Calculated properties

hydroxylated monoclinic ZrO2(-111), with 4.5 bridging OH per nm², surface Zr atom (bonded to 6 O, and to Cl of the adsorbate; 1.5 Å below the adsorbate-free surface's top heavy atom) beside intact adsorbed MoO2Cl2, coverage 0.75 per nm² by r2SCAN ΔSCF on r2SCAN+rVV10 geometries (remark: its lab check passed, but had no case like this; a bond of the surface opens; less sure for a transition metal in a compound) → ΔBE(Zr 3d5/2) vs. the substrate peak 0.12 eV, initial-state contribution to the Zr 3d5/2 core-level shift relative to the substrate peak 0.07 eV, final-state (screening) contribution to the Zr 3d5/2 binding energy shift from the substrate line 0.05 eV
monoclinic P21/c HfO2 with 3.12% cation-site Mg doping and 1.56% of O sites vacant for charge compensation, clamped to the polar phase's (111) plane at +2% biaxial strain, in its own lowest orientation, one quasi-random Hf31MgO63 cell by DFT (LDA) (remark: not checked against measurements) → calculated electronic band gap (counting any defect levels) 3.77 eV
a free-standing (112) film of 6 cation layers cut from anatase (I41/amd) TiO2, with 1 H2O taken up on each face per 29 Å² cell by HSE06 on r2SCAN+rVV10 geometries (remark: not checked against measurements; sensitive to the arrangement of H; the k-mesh can miss a band edge) → ionisation energy (mean of both faces) 8.07 eV, electron affinity averaged over both surfaces 4.24 eV, calculated electronic band gap (counting any surface states) 3.83 eV
beta-Ga2O3 (C2/m), Li dopant on a Ga site, on the 4i site with 4 O neighbours at a mean 1.85 Å by DD-RSH-CAM (remark: a lower state may be missing; the host's gap may be too wide) → (-/2-) defect level above the top of the valence band 3.14 eV, (-/2-) defect level below the bottom of the conduction band 2.60 eV
polar orthorhombic (Pca21) ZrO2 with Mg on 3.12% of the cation sites and compensating vacancies on 1.56% of the O sites, (001) film at +1% biaxial strain, one quasi-random Zr31MgO63 cell, uniform polarization reversal through the tetragonal structure by HSE06 on r2SCAN+rVV10 geometries (remark: not checked against measurements) → polarization reversal barrier 32.6 meV per formula unit
Hf0.5Zr0.5O2:Sr (Pca2₁, 3.12% cation-site substitution, 1.56% of O sites vacant for charge balance), stress-free, one quasi-random Zr16Hf15SrO63 cell, uniform polarization reversal through the tetragonal structure by r2SCAN+rVV10 → mean anion displacement relative to the cations 0.528 Å, effective charge per anion over the polarization reversal path -1.96 e
amorphous ZrO2 film with TiN(001) top and bottom electrodes and 5.2 × 10¹⁴ cm⁻² of extra oxygen, Zr atom (bonded to 6 O at 1.91 to 2.21 Å; 3.2 Å into the amorphous ZrO2 from the electrode's outer plane) in a stack by LAK ΔSCF on r2SCAN geometries (remark: atoms' shifts narrowly missed their lab check; one small model of the interface; a final state screened by an electron from the metal, up to 1 eV under the poorly screened one; the shift's zero is unsure by a few tenths of an eV) → Zr 3d CLS vs. mean BE in a-ZrO2 at 3–5.5 Å from the metal -0.51 eV
cluster of 5 Ru atoms on Si(111) with each top Si atom bonded to one CH3, lowest form found, unreacted with the surface by rev-vdW-DF2 (remark: the same calculation in r2SCAN+rVV10 missed its lab check; a much lower form may have been missed; rests on an intact structure that is metastable against reacting with the surface) → dissociation energy into adsorbed 3-atom and 2-atom clusters 6.10 eV
aqueous HF + Ti(OH)3(OTiF(OH)2) reaction that gives TiF2(OH)2 + Ti(OH)4, undissociated molecules at 1 mol/L in pure water, no explicit solvent by DLPNO-CCSD(T)/CBS//B3LYP-D4 plus ωB97M-V/SMD solvation (remark: checked against only a few measurements; the continuum hydrates HF too weakly) → ΔG at 25 °C -23.3 kJ mol⁻¹
unpassivated, adsorbate-free Ge(001) surface, 2×1, reaction GaCl3(g) → GaCl2* + Cl* (dissociative adsorption; the two halves go to opposite ends of two neighbouring dimers) at whichever two nearby dimer atoms give the lowest path (bare Ge and bare Ge), 2.56 nm² cell by r2SCAN+rVV10 (remark: this method missed its lab check on barriers; a higher saddle may lie on the way; a lower path may exist; other bonds change too) → reverse barrier 0.65 eV
clean (0001) surface of ruthenium, reaction MoCl5 → MoCl4* + Cl* at a full inhibitor layer of pyridine (bound by pyridine → pyridine*; 2.5 per nm²), 1.57 nm² cell, gas at 10 Pa by transition-state theory on optB88-vdW//r2SCAN+rVV10 (remark: not checked against measurements; includes a rearrangement of the surface; the inhibitors move aside, over an unknown barrier; with estimated vibrations) → log10 of the reverse rate constant in s⁻¹ at 400 °C 10.3, log10 of the reaction probability at 400 °C 0.0
gas-phase dissociation ZrCl(OMe)⁺ → ZrCl + OCH3⁺ (rearranged) by ωB97M-V//ωB97X-D3(BJ) (remark: not checked against measurements; a ground state's spin is unsure) → ΔE_diss(0 K) 5.95 eV
an O vacancy holding one H in amorphous In-Ga-Zn oxide (In:Ga:Zn = 1:4:1), charge 0, with H bonded to In at 1.83 Å, and 2.69 Å from the nearest O by DFT (r2SCAN) (remark: a learned potential made the glass) → net Bader charge of H -0.46 e
bixbyite In2O3, N interstitial, charge 0, spin 1/2, about C1 symmetry, nucleus: In with 6 O at 2.07 to 2.30 Å, 2.99 Å from the atom with the most spin by r2SCAN on HSE06 geometries (remark: the isotropic part lacks core polarization) → Fermi contact hyperfine parameter a of ¹¹⁵In -58.3 MHz, ¹¹⁵In dipolar hyperfine coupling T (A∥ = A_iso + 2T) 0.96 MHz
the gas-phase oxidative addition Rh(Me-amd)(CO) + NH3 → RhH(Me-amd)(NH2)(CO), Me-amd: N,N'-dimethylacetamidinate by ωB97X-D3(BJ) → entropy of the singlet transition state relative to the separated reactants at 298 K and 1 bar -154.3 J/(mol K), change in zero-point energy on going from the free reactants to the singlet transition state -3.0 kJ mol⁻¹
clean (110) surface of molybdenum, reaction thiophene → C4H4S* (with its ring open), 1.12 nm² cell, gas at 10 Pa by transition-state theory on rev-vdW-DF2//r2SCAN+rVV10 (remark: this method missed its lab check on sticking probabilities; the saddle may be that of another motion) → activation energy for reaction out of the adsorbed state from the Arrhenius equation at 250 °C 0.07 eV, log10 k_fwd (k_fwd in s⁻¹, adsorbed reactant) at 250 °C 11.9, log10 of the reverse rate constant in s⁻¹ at 250 °C -1.6, log10 of the reaction probability at 250 °C 0.0
amorphous SiBCN with 8 at.% H (Si28B24N54C8H10 model), reaction B-C + HF → B-F + H-C of one molecule with one B-C bond, at one 1.61 Å bond picked as typical, with the attacked B bonded to 2 N and 1 C, and the leaving C to 1 B and 3 Si at angles of 102°, 110° and 132° to the bond, in the product by r2SCAN+rVV10 (remark: the glass is a bond-switching model) → QTAIM charge of the attacked B center 2.34 e, atoms-in-molecules (AIM) net charge of the leaving carbon -2.12 e, Bader charge on the F atom of the molecule -0.86 e, transferred-H Bader charge 0.01 e
monoclinic InGaZnO4 (P2/m), Hf dopant on a Ga site, Ga and Zn ordered in rows, charge +1 by DFT (r2SCAN) → Bader partial charge q on one oxygen atom lying 1.9 Å from the defect center -1.29 e, average Bader charge of 3 O atoms 2.0 Å from the defect center -1.31 e, Bader partial charge q on one oxygen atom lying 2.2 Å from the defect center -1.33 e, Bader partial charge q on one gallium atom lying 3.2 Å from the defect center 1.92 e, average Bader charge of 2 Zn atoms 3.3 Å from the defect center 1.32 e, average Bader charge of 2 Ga atoms 3.4 Å from the defect center 1.93 e
amorphous multicomponent oxide with In, Ga and Zn cations in a mole ratio of 3:1:2, O atom (bonded to 1 In, 1 Ga and 1 Zn; to 1 In and 3 Zn without the defect; 3.36 Å from the defect) at interstitial H (charge +1; as a hydroxyl; nearest metals Zn at 2.4 Å, In at 2.5 Å, Ga at 2.6 Å, Ga at 2.9 Å and In at 2.9 Å) by LAK on r2SCAN geometries (remark: such values missed their lab check; a learned potential made the glass; includes a lasting rearrangement of the glass) → ¹⁷O NMR quadrupolar coupling parameter C_Q -3.75 MHz
interstitial H at the Σ3 (112)[1-10] symmetric tilt grain boundary in fluorite CoSi2, 0.96 solute atoms per nm² by r2SCAN + Landauer transport (remark: this method missed its lab check on pure metals' clean boundaries; may not be converged) → added area-specific resistance vs. the undoped boundary -0.1 fΩ m², area-normalized resistance 1.61 fΩ m², average probability of electron reflection 56.6 %, specific Landauer conductance (per unit area) 0.3522 ×10¹⁵ S/m²
β-SiC, Hf dopant on a Si site, with the pure elements as reservoirs by rev-vdW-DF2 with HSE06 band edges (remark: not checked against measurements) → defect formation energy at mid-gap 2.01 eV, most stable charge state with the Fermi level at midgap 0.00 e
aqueous conversion of [Ce(C6H5O7)(H2O)6] (capped square antiprismatic, doublet, ligand bound by 1 alcohol OH and 2 carboxyl O, protonated at coordinated alcohol O) to [Ce(C6H5O7)(H2O)5] (dodecahedral, doublet, ligand bound by 1 alcohol OH and 2 carboxyl O, protonated at coordinated alcohol O), balanced by liquid water; ligand, in any protonation state: citrate by r2SCAN-D4/SMD//B3LYP-D4 with no outer waters (remark: not checked against measurements; Ce's f orbital was held fixed, which can move it by several kJ/mol) → standard free energy change ΔG° at 25 °C -1.1 kJ mol⁻¹
the reactant complex of the gas-phase oxidative addition IrCp + SiH2Cl2 → IrH(SiHCl2)Cp, triplet by ωB97X-D3(BJ) → r(Si–H) of the scissile bond 1.48 Å, Mayer bond order (MBO) of the Si–H bond cleaved during the reaction 0.91, Ir–Si distance (bond formed in the reaction) 2.55 Å, Mayer bond order of the new Ir–Si bond made by the reaction 0.56, Ir–H distance (bond formed in the reaction) 2.93 Å, Mayer bond order of the new Ir–H bond made by the reaction 0.03
amorphous Si3N4 with 4.3 NH2 and 4.3 NH per nm², tetraisopropoxohafnium adsorbed, 2.33 nm² cell by transition-state theory on HSE06-D3(BJ)//r2SCAN+rVV10 (remark: not checked against measurements; one patch of a glass that a learned potential made; the slab has a lower form) → Arrhenius activation energy of molecular desorption at 250 °C 2.03 eV, log10 of the rate constant for non-dissociative desorption in s⁻¹ at 150 °C -0.8, log10 of the rate constant for non-dissociative desorption in s⁻¹ at 250 °C 3.9, log10 of the rate constant for non-dissociative desorption in s⁻¹ at 350 °C 7.0, log10 of the rate constant for non-dissociative desorption in s⁻¹ at 450 °C 9.2
unpassivated, adsorbate-free Ge(001) surface, 2×1, neutral P atom on Ge's site, 1.28 nm² cell by r2SCAN+rVV10 (remark: this method missed its lab check) → energy change on moving the atom from the ninth layer to the top layer -0.83 eV, energy change on moving the atom from the ninth to the second layer -0.57 eV, segregation energy from layer 9 to layer 3 (between dimer rows), negative if favorable -0.15 eV, layer-9-to-layer-3 segregation energy, beneath-dimer-row position, negative values favour segregation -0.64 eV, E_seg, 9th → 4th layer, between dimer rows (negative if favorable) -0.16 eV, energy change on moving the atom from the ninth to the fourth layer, beneath a dimer row -0.54 eV
In–O bond cleavage in In(OH)2(H2O)-OIn(OH)2(H2O) (a cluster model of In2O3) by HBr in aqueous solution, 3 further explicit waters, etchant at 1 mol/L, its parts already together, a path on which the metal first binds the new group by r2SCAN-D4/SMD//B3LYP-D4 (remark: this method missed its lab check; the change with temperature is unreliable; a structure keeps a stray imaginary mode; the metal has fewer neighbors than in many solids, so may react far more easily than its film; the metal may hold too few waters; ωB97M-V's barriers on metals are below measured ones; forms with a further bridge, which can be much lower, were left out) → log10 of the per-bond transition state theory rate in s⁻¹ at 80 °C with 1 M preformed etchant complex 8.3
wurtzite GaN doped with 12.5% B on the cation sites, stress-free, one quasi-random Ga42B6N48 cell by hybrid DFT (HSE06) (remark: not checked against measurements) → basal-plane static dielectric constant at fixed strain 9.62, c-axis static dielectric constant, strain-clamped 10.96
BCl3 adsorption complex on clean Ni(111), coverage 1.20 per nm², intact by rev-vdW-DF2 (remark: at best metastable, as a reacted form is lower in r2SCAN+rVV10) → shortest Cl-Ni bond length between adsorbate and surface 2.32 Å
the reaction Rh(Me-amd)(CO)2* → Rh(Me-amd)(CO)* + CO* on Al/Rh-terminated RhAl(110), Me-amd: N,N'-dimethylacetamidinate by rev-vdW-DF2 (remark: this method puts whole depositions too far uphill) → reaction energy for separately adsorbed reactants and products -0.73 eV
gaseous ZrEt, name: ethylzirconium by binary-encounter-Bethe (BEB) theory on Hartree-Fock orbitals with an ωB97M-V threshold (remark: not checked against measurements; Hartree-Fock's electronic state may differ from DFT's; a ground state's spin is unsure) → total electron ionization (EI) cross-section maximum 12.2 Å², electron energy E_max at peak ionization cross section 58 eV
amorphous Al2O3 surface with an OH density of 7.2 nm⁻², reaction O-H* + MoCp2H2 → O-MoH2(C5H5)* + CpH (MoCp2H2 = bis(cyclopentadienyl)dihydridomolybdenum) at a full inhibitor layer of bis(dimethylamino)dimethylsilane (bound by SiMe2(NMe2)2 + H* → SiC4H12N* + C2H7N; 1.8 per nm²), less one molecule per cell,, 1.11 nm² cell, gas at 10 Pa by transition-state theory on ωB97M-V//r2SCAN+rVV10 (remark: not checked against measurements; one patch of a glass that a learned potential made; the slab has a lower form; with estimated vibrations) → activation energy for reaction out of the adsorbed state from the Arrhenius equation at 250 °C 2.40 eV, log10 k_fwd (k_fwd in s⁻¹, adsorbed reactant) at 250 °C -11.6, log10 of the reverse rate constant in s⁻¹ at 250 °C 6.1, log10 of the reaction probability at 250 °C -17.8
Ge-Ge bond cleavage in Ge(GeH3)(OH)2-GeH3 (a cluster model of germanium) by H2F3⁻ in aqueous solution, 3 further explicit waters, etchant at 1 mol/L, associative path by ωB97M-V/SMD//B3LYP-D4 (remark: this method missed its lab check) → product-complex free energy at 25 °C, referenced to the free reactants -6.4 kJ mol⁻¹